{"compound": "Ta₂Si (ditantalum silicide)", "space_group": "I4/mcm", "method": "RPBE on rescaled r²SCAN geometries", "remark": "not checked against measurements", "bulk ballistic conductance per unit area along [110] at 300 K [×10¹⁵ S/m²]": 0.397}
{"compound": "PtAl₂ (platinum dialuminide)", "space_group": "Fm-3m", "method": "r2SCAN", "remark": "not checked against measurements", "bulk ballistic conductance per unit area along [001] at 300 K [×10¹⁵ S/m²]": 0.921}
{"compound": "W2N", "space_group": "I41/amd", "method": "RPBE on rescaled r²SCAN geometries", "remark": "not checked against measurements", "bulk ballistic conductance per unit area along [001] at 300 K [×10¹⁵ S/m²]": 0.722}
{"compound": "Ti (titanium)", "space_group": "P6₃/mmc", "method": "PBEsol on rescaled r²SCAN geometries", "remark": "not checked against measurements", "bulk ballistic conductance per unit area along [11-20] at 300 K [×10¹⁵ S/m²]": 0.653}
{"compound": "Ta2N", "space_group": "P-3m1", "method": "RPBE on rescaled r²SCAN geometries", "remark": "not checked against measurements", "bulk ballistic conductance per unit area along [11-20] at 300 K [×10¹⁵ S/m²]": 0.679}
{"compound": "Re (rhenium)", "space_group": "P6₃/mmc", "method": "PBEsol on rescaled r²SCAN geometries", "remark": "not checked against measurements", "bulk ballistic conductance per unit area along [0001] at 300 K [×10¹⁵ S/m²]": 1.54}
{"compound": "Os2Al3", "space_group": "I4/mmm", "method": "PBEsol on rescaled r²SCAN geometries", "remark": "not checked against measurements", "bulk ballistic conductance per unit area along [110] at 300 K [×10¹⁵ S/m²]": 0.579}
{"compound": "IrAl₃", "space_group": "P6₃/mmc", "method": "PBEsol + non-self-consistent spin-orbit coupling on rescaled r²SCAN geometries", "remark": "not checked against measurements", "bulk ballistic conductance per unit area along [1-100] at 300 K [×10¹⁵ S/m²]": 0.261}
{"compound": "ScAl", "space_group": "Pm-3m", "method": "r2SCAN", "remark": "not checked against measurements", "bulk ballistic conductance per unit area along [110] at 300 K [×10¹⁵ S/m²]": 0.387}
{"compound": "Pd2Al3", "space_group": "P-3m1", "method": "PBEsol + non-self-consistent spin-orbit coupling on rescaled r²SCAN geometries", "remark": "not checked against measurements", "bulk ballistic conductance per unit area along [2-1-10] at 300 K [×10¹⁵ S/m²]": 0.555}
{"compound": "HfN (hafnium mononitride)", "space_group": "Fm-3m", "method": "RPBE on rescaled r²SCAN geometries", "remark": "not checked against measurements", "bulk ballistic conductance per unit area along [1-10] at 300 K [×10¹⁵ S/m²]": 1.13}
{"compound": "OsAl", "space_group": "Pm-3m", "method": "PBEsol + non-self-consistent spin-orbit coupling on rescaled r²SCAN geometries", "remark": "not checked against measurements", "bulk ballistic conductance per unit area along [100] at 300 K [×10¹⁵ S/m²]": 1.21}